Simulation summary

* zinc-blende BAs, interstitial hydrogen atom complexed with carbon on the arsenic site, charge -1, C3v symmetry, local vibrational mode: the 7th highest of 7 found about its light atoms, 2-fold degenerate, in a phonon gap: r²SCAN (remark: its lab check passed, but had no case like this; further local modes may be missing) harmonic wavenumber 405 cm-1, harmonic wavenumber (¹³C in place of ¹²C at the defect's C) 399 cm-1
* OH-terminated amorphous InGaZnO$_{4}$ (6.9 OH nm⁻²), band of the Hf-Cl stretch of Cl bonded to Hf (the lower in wavenumber of 2 such; one mode per cell) at the reacting site before the step O-H* + O-HfCl3* → (O)2HfCl2* + HCl (earlier: HfCl4 binds at O-H and loses Cl as HCl), 1.2 nm² cell: rev-vdW-DF2 (remark: such values missed their lab check in r2SCAN+rVV10; one small patch, and a learned potential made the glass; less sure, as it couples to atoms that were held) harmonic wavenumber 309 cm-1
* uncovered (110) face of tungsten, band of the Hf-Cl stretch of Cl bonded to Hf (one mode per cell) at the reacting site after the step HfCl4 → HfCl3* + Cl*, 1.1 nm² cell: r²SCAN+rVV10 (remark: such values missed their lab check in r2SCAN+rVV10; the product may have lower forms) harmonic wavenumber 366 cm-1
* OH-terminated α-cristobalite SiO$_{2}$(101) with 4.9 single Si-OH groups per nm², band of the symmetric Hf-C stretch of CH bonded to two C and Hf (mixed with the skeletal bend at Hf bonded to five C and three O; one mode per cell) at the reacting site after the step O-Hf(C5H5)(NMe2)(OH)* + H2O → O-Hf(C5H5)(OH)2* + HNMe2 (earlier: HfCp(NMe2)3 binds at O-H and loses NMe2 as HNMe2, then H2O replaces the grafted group's NMe2 with OH, releasing HNMe2), 1.6 nm² cell: PBEsol (remark: such values missed their lab check in r2SCAN+rVV10; the product may have lower forms; less sure, as it couples to atoms that were held) harmonic wavenumber 298 cm-1
* β-Si3N4(0001) with 6.0 NH2 and 6.0 NH per nm², band of the Si-N stretch of NH2 bonded to Si (mixed with the motion of the slab's own bonds; 6 modes per cell) at the reacting site before the step N-H* + HfBr4 → N-HfBr3* + HBr, 1.5 nm² cell: rev-vdW-DF2 (remark: such values missed their lab check in r2SCAN+rVV10) harmonic wavenumber (intensity-weighted mean) 811 cm-1
* GaN, interstitial fluorine atom complexed with an interstitial fluorine atom, charge -2, Cs symmetry, further mode above the host's phonon bands: the highest of 4, largest on an N with 4 Ga as neighbours: r²SCAN harmonic wavenumber 825 cm-1
* bixbyite In2O3 [Ia-3], Ga on In's site next to Si on In's site, charge +1, C1 symmetry, local vibrational mode: the 3rd highest of 4 found about its light atoms: HSE06 at r²SCAN's lattice (remark: its lab check passed, but had no case like this) harmonic wavenumber 751 cm-1
* 4H-SiC [P63mc], N on C's site next to P on Si's site, 4H polytype, charge 0, Cs symmetry, local vibrational mode: the highest of 3, mostly of atoms other than the defect's P and N, in a phonon gap: HSE06 at r²SCAN's lattice (remark: its lab check passed, but had no case like this) harmonic wavenumber 705 cm-1
* α-Al$_{2}$O$_{3}$ [R$\bar{3}$c], nitrogen on the oxygen site complexed with gallium on the aluminum site, charge +4, C1 symmetry, local vibrational mode: the highest of 2: HSE06 at r²SCAN's lattice (remark: its lab check passed, but had no case like this) harmonic wavenumber 1139 cm-1
* bare MgO(100), gain peak (mostly the antisymmetric C-H stretch of CH3 bonded to Mg and Si) in the infrared difference spectrum (after less before, reacting groups only, field normal to the surface, 20 cm-1 line width) of the step SiMe3(NMe2) → SiMe3* + NMe2*, 1.4 nm² cell: r²SCAN+rVV10 (remark: such values missed their lab check in r2SCAN+rVV10; the product may have lower forms) harmonic wavenumber 3065 cm-1
* aminated monoclinic HfO$_{2}$(001) with 3.8 bridging NH$_{2}$ and 3.8 bridging OH per square nanometre, band of the bend of OH bonded to two Hf (the lower in wavenumber of 2 such; one mode per cell) at the reacting site before the step N-H* + SiMe3(NMe2) → N-SiMe3* + HNMe2, 1.1 nm² cell: PBEsol (remark: such values missed their lab check in r2SCAN+rVV10) harmonic wavenumber 877 cm-1
* cubic Y2O3 [Ia-3], interstitial H next to interstitial H, charge 0, C1 symmetry, local vibrational mode: the highest of 6, mainly a stretch of O-H: PBEsol at r²SCAN's lattice (remark: the structure may be metastable in r2SCAN) harmonic wavenumber 3189 cm-1
* uncovered (110) face of molybdenum, band of the symmetric Mo-C stretch of CH bonded to two C and two Mo (mixed with the Mo-C stretch of CH bonded to two C and Mo; skeletal bend at CH bonded to two C and two Mo; one mode per cell) at the reacting site after the step RuCp2 → Ru(C5H5)* + C5H5*, 1.1 nm² cell: r²SCAN+rVV10 (remark: such values missed their lab check in r2SCAN+rVV10; the product may have lower forms) harmonic wavenumber 354 cm-1, harmonic wavenumber with D in place of H 346 cm-1
* uncovered (0001) face of ruthenium, band of the in-plane vibration of H bonded to three Ru (2 modes per cell) at the reacting site after the step Et* → CH2=CH2* + H* (earlier: Et is adsorbed alone), 1.0 nm² cell: r²SCAN+rVV10 (remark: such values missed their lab check in r2SCAN+rVV10; the product may have lower forms) harmonic wavenumber (intensity-weighted mean) 865 cm-1, harmonic wavenumber with D in place of H 613 cm-1
* uncovered (111) face of rhodium, band of the symmetric Rh-O stretch of O bonded to three Rh (one mode per cell) at the reacting site after the step OMe* → O* + CH3* (earlier: OMe is adsorbed alone), 1.0 nm² cell: PBEsol (remark: such values missed their lab check in r2SCAN+rVV10; the product may have lower forms) harmonic wavenumber 534 cm-1
* 2H-WSe2 [P63/mmc], N on Se's site next to N on Se's site, 2H polytype, at the measured lattice, charge 0, Cs symmetry, local vibrational mode: the highest of 8, shared by the defect's N and N: RPBE harmonic wavenumber 591 cm-1
* cubic C [Fd$\bar{3}$m], interstitial hydrogen atom complexed with a magnesium substitutional, charge -1, Cs symmetry, local vibrational mode: the highest of 4, mainly a stretch of C-H: r²SCAN (remark: may depend on the cell's size and k-points; rough, as the stretch pulls hard on its neighbours) harmonic wavenumber 3897 cm-1, harmonic wavenumber (D in place of the defect's H) 2832 cm-1, harmonic wavenumber (¹³C in place of ¹²C at a C 1.03 Å from the defect's H) 3890 cm-1
* diamond-cubic Ge [Fd-3m], N on Ge's site next to Sn on Ge's site, at the measured lattice, charge -1, Cs symmetry, local vibrational mode: the 2nd highest of 2: HSE06 (remark: the structure may be metastable in r2SCAN) harmonic wavenumber (64-site cell, one k-point) 553 cm-1
* AlN(10$\bar{1}$0) fully covered with Al–OH and N–H groups (one adsorbate per top-layer Al or N), band of the symmetric C-H stretch of CH3 bonded to N (5 modes per cell) at the reacting site after the step O-H* + Hf(NMe2)4 → O-Hf(NMe2)3* + HNMe2, 0.9 nm² cell: rev-vdW-DF2 (remark: the product may have lower forms) harmonic wavenumber (intensity-weighted mean) 2825 cm-1
* hydroxylated m-ZrO$_{2}$(001) surface at a bridging OH coverage of 7.5 nm⁻², band of the O-H stretch of OH bonded to two Zr (4 modes per cell), 1.1 nm² cell: r²SCAN+rVV10 (remark: such values missed their lab check in r2SCAN+rVV10) harmonic wavenumber (intensity-weighted mean) 3812 cm-1, anharmonic wavenumber (Morse estimate) 3626 cm-1, harmonic wavenumber with D in place of H 2774 cm-1
* uncovered (111) face of iridium, band of the rock of CH3 bonded to Ga (the 3rd highest in wavenumber of 3 such; one mode per cell) at the reacting site after the step GaMe3 → GaMe2* + Me*, 1.0 nm² cell: r²SCAN+rVV10 (remark: such values missed their lab check in r2SCAN+rVV10; the product may have lower forms) harmonic wavenumber 630 cm-1, harmonic wavenumber with D in place of H 461 cm-1